- iron selenide FeSe, freestanding sheet: LDA (remark: doubtful) DOS within ~0.4 eV of EF 0.774 states/eV per atom
- PtSeTe in No. 164, platinum-site niobium (NbPt) (next to 6 Te), 1 in every 8 substituted: GGA-PBE DOS within ~0.4 eV of EF 0.271 states/eV per atom